First-principles data

Compound; Space group; System; Theory; Calculated energy band gap [eV]; expt.
InAlN2; P3m1; (11-20) facet, 6.6 Å slab; PBE; 1.3; Al0.5In0.5N (alloy, wurtzite, P63mc): optical gap 2.56 eV (film, sputtered on sapphire, degenerate n-type 10^20-10^21 cm-3, Burstein-Moss shifted)